Simulation summary

Crystal  Symmetry  Case  Method  Remark  Result
Cd4Zn4S3Se5  P3m1  -  HSE06  -  calculated widest gap near the Fermi level 1.776 eV; calculated gap between filled and empty levels 1.776 eV
Pt₃S₅Te  -  neutral vacant sulfur site (VS) (site 5 of 5) in a sheet, 27-atom supercell, elemental reference states  r2SCAN+D3(BJ)-ATM+SOC  doubtful: it includes the strain energy of another functional's geometry  defect formation energy 2.51 eV
BeCrLa₃S₇  P6₃, No. 173  neutral vacant sulfur site (VS) (site 1 of 3), 24-atom supercell  r2SCAN  not the ground state  net spin moment of the cell 8 μB; largest spin moment on one atom 3.569 μB
Au₈Mg₂Pd (001)  C2/m, No. 12  18.6 Å thick film  PBEsol  -  surface energy 1.30 J/m²
RuAgCu2  -  (11-20) film, about 8 Å thick  HSE06  doubtful  work function 4.14 eV
CoF₆KRb  F4̄3m, No. 216  -  rSCAN  doubtful: it includes the strain energy of another functional's geometry  energy of mixing from Rb2CoF6 and K2CoF6 in the Fm-3m structure 3.994 meV/atom
NiAs-type SeTi  -  calcium substitutional on titanium (CaTi), 1 of 18 replaced  MACE-MPA-0 (machine-learned potential)  -  substitution energy -0.38 eV
RhRu₄Ti₅ (110)  P4/mmm, No. 123  8.6 Å thick film  HSE06  -  density of states within about 0.2 eV of the Fermi level 0.501 states/eV per atom